DFT results

Calculations on In0.6875Al0.3125As/InAs on InP(001) with HSE06 + SOC yield a conduction band offset ΔEc (positive if lower in In0.6875Al0.3125As) of -0.439 eV, a valence band offset ΔEv (positive if lower in InAs) of -0.245 eV, a calculated band gap of In0.6875Al0.3125As of 1.00 eV and a calculated band gap of InAs of 0.319 eV.
Calculations on Fm-3m Ag(111) on P-3m1 Sm2O2S(0001) with r²SCAN+rVV10 (remark: this method failed a lab check: work of separation) yield a work of separation of 0.776 J m-2.
Calculations on a film of I4/mmm TaNi2(110) on P-6m2 tungsten carbide (10-11), fit 4 with r²SCAN+rVV10 yield a work of separation of 5.17 J m-2, a shortest interatomic distance across the interface of 2.25 angstrom and a contact potential difference of 0.648 eV.
With r²SCAN+rVV10 with HSE06 band edges, we obtain for P-6m2 tungsten mononitride (10-10)/Pnma calcium zirconate (010), fit 2 (remark: this method failed a lab check: a barrier's change between two metals on one substrate) an n-type SBH of 1.56 eV and a p-type SBH of 4.07 eV.
With r²SCAN+rVV10, we obtain for a film of Pm-3m ZrRu(100) on P-1 HZO(110) [baddeleyite (110)], fit 3 (remark: this method failed a lab check: work of separation) a work of separation of 2.02 J m-2.
Calculations on Fm-3m gold(111)/P-3m1 lanthanum oxide (0001) with r²SCAN+rVV10 with HSE06 band edges (remark: this method failed a lab check: a barrier's change between two metals on one substrate) yield an n-type SBH of 2.95 eV and a p-type SBH of 2.32 eV.
Calculations on a Cmcm Gd3NbO7(100)/P-4m2 Ga2AsP(112) [zincblende (110)] stack with r²SCAN+rVV10 with HSE06 band edges (remark: 4f levels left out) yield a valence band offset ΔEv (positive if lower in Ga2AsP) of -3.18 eV and a conduction band offset ΔEc (positive if lower in Ga2AsP) of -0.679 eV.
With r²SCAN+rVV10, we obtain for R-3m BaSiF6(11-20) on P-3m1 CaZn2P2(0001) a work of separation of 0.324 J m-2, a shortest interatomic distance across the interface of 2.26 angstrom and an interface dipole barrier of -0.399 eV.
With r²SCAN+rVV10, we obtain for a film of R-3m PtCoO2(0001) on Fm-3m gold(111), fit 3 a work of separation of 3.85 J m-2, a shortest interatomic distance across the interface of 2.58 angstrom and a contact potential difference of 0.0632 eV.
With r²SCAN+rVV10, we obtain for titanium aluminide (101)/Ti-terminated 211 MAX-structured Ti2AlN(0001) a work of separation of 4.16 J m-2, a min(W_sep, 2γ_metal) of 4.09 J m-2, a wetting angle θ of 0 ° and a film–substrate separation of 2.34 angstrom.
Calculations on P63/mmc NiAs(10-11) on C2/m As2Te3(201), fit 2 with r²SCAN+rVV10 (remark: this method failed a lab check: work of separation) yield a work of separation of 0.492 J m-2.
With r²SCAN+rVV10, we obtain for tungsten(110)/hafnium oxide (001) (baddeleyite type) a film–substrate separation of 1.47 angstrom.
With r²SCAN+rVV10 with HSE06 band edges, we obtain for an I4/mmm Na4OI2(001)/Pbcm thallium fluoride (100) stack a valence band offset ΔEv (positive if lower in TlF) of 0.591 eV and a conduction band offset ΔEc (positive if lower in TlF) of 0.820 eV.
Calculations on the β-(AlxGa1−x)2O3 (x = 0.625)/β-(AlxGa1−x)2O3 (x = 0.25) heterojunction, pseudomorphic on β-Al0.5Ga1.5O3(001) with a dielectric-dependent hybrid + SOC (remark: this method failed a lab check: barrier for holes) yield a valence band offset ΔEv (positive if lower in β-Al0.5Ga1.5O3) of -0.185 eV.
Calculations on a film of Pa-3 copper disulfide (110) on Ia-3 scandium oxide (110) with r²SCAN+rVV10 yield a shortest interatomic distance across the interface of 1.61 angstrom and an interface dipole barrier of 1.29 eV.
Calculations on Fm-3m Pb(110) on Fm-3m NiO(100) with r²SCAN+rVV10 (remark: this method failed a lab check: work of separation) yield a work of separation of 0.761 J m-2.
With r²SCAN+rVV10, we obtain for a vertical magnesium chloride/CdPSe3 heterostructure of monolayers an adhesion energy of 10.0 meV/Å², an interfacial distance of 3.48 angstrom and an interfacial dipole step ΔV of -0.0742 eV.
Calculations on calcium monosilicide/InGaAs2(110) with r2SCAN meta-GGA yield an interfacial energy of -0.281 J m-2.
Calculations on a P63/mmc lithium arsenide (10-10)/Fd-3m silicon(111) stack, fit 3 with r²SCAN+rVV10 with HSE06 band edges yield a valence band offset ΔEv (positive if lower in Si) of -0.0396 eV and a conduction band offset ΔEc (positive if lower in Si) of -0.0736 eV.
Calculations on Cmcm Pd3Te2(110)/I4/mmm Cs2HgO2(101) with r²SCAN+rVV10 with HSE06 band edges (remark: this method failed a lab check: a barrier's change between two metals on one substrate) yield an n-type SBH of 1.64 eV and a p-type SBH of 1.77 eV.
Calculations on an I4/mmm strontium orthotitanate (001)/F-43m boron nitride (100) stack with r²SCAN+rVV10 with HSE06 band edges yield a valence band offset ΔEv (positive if lower in BN) of -1.99 eV and a conduction band offset ΔEc (positive if lower in BN) of -4.25 eV.
Calculations on Pnma SnS(100) on Pm-3m BaSnO3(110) with r²SCAN+rVV10 yield a work of separation of 0.718 J m-2, a shortest interatomic distance across the interface of 2.01 angstrom and an interface dipole barrier of -0.608 eV.
With r²SCAN+rVV10 with HSE06 band edges, we obtain for a Pnnm osmium diantimonide (010)/R-3 CaPdF6(01-12) stack a valence band offset ΔEv (positive if lower in CaPdF6) of 3.23 eV and a conduction band offset ΔEc (positive if lower in CaPdF6) of -0.322 eV.
Calculations on Im-3m V(100) on Fm-3m LaP(100) with r²SCAN+rVV10 with HSE06 band edges (remark: this method failed a lab check: a barrier's change between two metals on one substrate) yield an n-type SBH of -0.583 eV and a p-type SBH of 0.658 eV.